Simulation summary

Ta-Co compound Ta<sub>5</sub>Co in C2/m by HSE06 (remark: doubtful: the cells may be in different spin or electronic states, so their differences needn't come from the stated change) -> density of electronic states g(E) within roughly 0.2 eV on either side of the Fermi level 0.493 states/eV per atom